* monolayer MgCl2 on monolayer SnS2 (parallel, AbC BcA stacking), sites lettered from the bottom, anions in capitals, strained to a common lattice: rev-vdW-DF2 with spin-orbit coupling (remark: not checked against measurements) valence band maximum relative to the vacuum above (at 0.28 of the way from Γ to M) -6.817 eV, share of the valence band maximum on layer 1 from the bottom 100 %, share of the valence band maximum on layer 2 from the bottom 0.00 %, conduction band minimum relative to the vacuum above (at M) -5.354 eV, share of the conduction band minimum on layer 1 from the bottom 99 %, share of the conduction band minimum on layer 2 from the bottom 1 %
* atomic H adsorbed on Rh(111) precovered with 1.9 (MeCp) per nm², 1.57 nm² cell: rev-vdW-DF2 net Bader charge on the adsorbate -0.18 e, work function change on adsorption 0.01 eV, highest harmonic wavenumber of the adsorbate 1090 cm-1
* elemental silicon-I, Al–N complex (Al(Si)–N(Si)), charge -1, Cs symmetry: DFT (r2SCAN) mean distance from N to 2 Si neighbours (for the defect's N, 64-site cell, one k-point) 1.806 Å, bond length Al-N (at the defect, 64-site cell, one k-point) 1.948 Å, net spin moment 1 μB
* the gas-phase dissociation MgCp2(NH3)⁺ → MgCp(NH3)⁺ + Cp: ωB97M-V//ωB97X-D3(BJ) (remark: not checked against measurements) dissociation energy at 0 K 0.93 eV